Calculated properties

atomic H adsorbed on Rh(111) precovered with 4.0 C per nm², 1.01 nm² cell by rev-vdW-DF2 -> sum of net atomic Bader charges over the adsorbate -0.14 e, change in work function due to adsorption -0.01 eV, highest harmonic vibrational frequency of the adsorbate 1174 cm⁻¹
COOH* on Ru(0001) by rev-vdW-DF2 -> sum of net atomic Bader charges over the adsorbate -0.39 e, adsorption-induced work function change at a coverage of one adsorbate per 1.02 nm² 0.06 eV, highest harmonic vibrational frequency of the adsorbate 3557 cm⁻¹
WF6 adsorbate on the clean (111) surface of iridium, molecularly adsorbed at 0.98 per nm² by r2SCAN+rVV10 -> adsorbate charge state from Bader charge analysis (net charge, electron gain negative) -0.17 e, adsorbate-induced work function change 0.01 eV
BH3 on hydroxylated α-quartz SiO2(0001) with 9.7 geminal (Q2) silanols per nm², molecularly adsorbed at 0.70 per nm² by r2SCAN+rVV10 -> adsorbate charge state from Bader charge analysis (net charge, electron gain negative) 0.00 e, E_vac(after adsorption) − E_vac(before adsorption) 0.38 eV
Mo(CO) adsorbed on N-precovered Mo(321) with 10.8 N atoms per nm², slab cell with a surface area of 1.11 nm² by rev-vdW-DF2 (remark: the surface itself rearranges; the layer has a lower arrangement that the search missed; the search may have missed a lower arrangement of the layer) -> sum of net atomic Bader charges over the adsorbate 0.62 e, change in work function due to adsorption -0.11 eV, highest harmonic vibrational frequency of the adsorbate 1917 cm⁻¹
W(NtBu)2(NMe2)2 adsorbed on amorphous HfO2 with 6.7 OH per nm², molecularly adsorbed at 0.42 per nm² by r2SCAN+rVV10 (remark: one small patch, and a learned potential made the glass; at best metastable, as a reacted form is lower in r2SCAN+rVV10) -> adsorbate charge state from Bader charge analysis (net charge, electron gain negative) 0.07 e, E_vac(after adsorption) − E_vac(before adsorption) -0.38 eV
atomic Br adsorbed on amorphous Al2O3 with 7.2 OH per nm², coverage 0.90 per nm² by r2SCAN+rVV10 (remark: one small patch, and a learned potential made the glass; the surface is metastable, as it has a lower form) -> adsorbate charge state from Bader charge analysis (net charge, electron gain negative) -0.24 e, E_vac(after adsorption) − E_vac(before adsorption) 0.25 eV, magnitude of the net Hirshfeld spin moment on the adsorbate 0.61 μ_B
atomic H adsorbed on Ni/Si-terminated NiSi(111) precovered with 1.9 (Cp) per nm², slab cell with a surface area of 1.54 nm² by rev-vdW-DF2 -> sum of net atomic Bader charges over the adsorbate -0.64 e, change in work function due to adsorption 0.14 eV, highest harmonic vibrational frequency of the adsorbate 1991 cm⁻¹
Ti(OMe)4 adsorbed on Si(100)-(2×1), with one OH and one H on each dimer, and every OH on the same side of the row, molecularly adsorbed at 0.85 per nm² by r2SCAN+rVV10 (remark: at best metastable, as a reacted form is lower in r2SCAN+rVV10) -> adsorbate charge state from Bader charge analysis (net charge, electron gain negative) -0.01 e, E_vac(after adsorption) − E_vac(before adsorption) -0.28 eV
SiClI adsorbed on CoSi(100) exposing both Co and Si atoms by rev-vdW-DF2 -> sum of net atomic Bader charges over the adsorbate -0.16 e, adsorption-induced work function change at a coverage of one adsorbate per 1.17 nm² 0.10 eV, highest harmonic vibrational frequency of the adsorbate 341 cm⁻¹
CHC(CH)N adsorbate on CoSi2(111), Si-terminated by rev-vdW-DF2 -> sum of net atomic Bader charges over the adsorbate -2.57 e, adsorption-induced work function change at a coverage of one adsorbate per 1.12 nm² -0.32 eV, highest harmonic vibrational frequency of the adsorbate 3062 cm⁻¹